First-principles data

GGA-PBEsol run on Sc2Mn3Al (space group R-3m), Lu substituting for Sc, 1 in 8 finished: near-Fermi-level density of states (DOS, window half-width ≈ 0.4 eV) = 0.986 states/eV per atom
r²SCAN run on CsCuAs (space group C2/m) finished: near-Fermi-level density of states (DOS, window half-width ≈ 0.4 eV) = 0.576 states/eV per atom
r²SCAN run on HfTi₇C₄N₄ (space group R3m, No. 160), bismuth-on-titanium substitution (BiTi) (site 6 of 7), 4.76% Bi finished: near-Fermi-level density of states (DOS, window half-width ≈ 0.4 eV) = 0.282 states/eV per atom
GFN1-xTB (tight binding) run on B7N5P2 (space group R3m) finished: near-Fermi-level density of states (DOS, window half-width ≈ 0.4 eV) = 0.009 states/eV per atom